Computed values

According to r²SCAN+rVV10, an inhibitor layer of butanal (bound by butanal → C4H7O* + ½ H2) on clean (111) surface of platinum (1.67 nm² surface unit cell, packing density 0.6 molecules/nm²) has a mean C-Pt bond length to the surface of 1.95 Å, a mean O-Pt bond length to the surface of 2.19 Å, an average Bader partial charge of the largest surface-bound fragment of a molecule of -0.02 e and a difference in cell dipole moment, inhibited minus uninhibited surface (positive if its positive end points outward) of 0.52 e Å.